Simulation summary

optB88-vdW//rev-vdW-DF2 run on H2 adsorbed on Mo(110) precovered with 7.1 F per nm², 1.12 nm² cell (remark: the same calculation in rev-vdW-DF2 missed its lab check on clean surfaces; the layer rearranges into a higher form than its reference, and a lower one may exist; it may split as it lands) finished: shift in adsorption energy vs. the clean surface (positive if weaker) = 0.32 eV
RPBE//rev-vdW-DF2 run on Ru(acac)2 adsorbed on Si-precovered Ru(0001) (15.7 Si/nm²), 1.59 nm² cell, acac: acetylacetonate (remark: the same calculation in rev-vdW-DF2 missed its lab check on clean surfaces; the search may have missed a lower arrangement of the layer; it binds differently on the clean surface) finished: shift in adsorption energy vs. the clean surface (positive if weaker) = -2.35 eV